Simulation summary

Sb_Si at the (111) intrinsic stacking fault in SiC [F4̄3m] (charge state +1) was studied in r²SCAN (VASP) (remark: not checked against measurements; uncertain by about 0.01 eV from the potential step across the fault), where its segregation energy (on the site nearest the fault plane, negative if bound, from the side of the polar fault on which the guest's energy is lower) equals 0.096 eV and its segregation energy (on the lowest site near the fault, negative if bound, from the side of the polar fault on which the guest's energy is lower) equals 0.024 eV.
Cobalt on the molybdenum sublattice at the (110) stacking fault in MoSi₂ [I4/mmm] (one half-crystal displaced by 1/4[11̄1] relative to the other) was studied in DFT-r2SCAN (remark: not checked against measurements), where its segregation energy (on the site nearest the fault plane, negative if bound) equals 0.324 eV and its segregation energy (on the lowest site near the fault, negative if bound) equals -0.024 eV.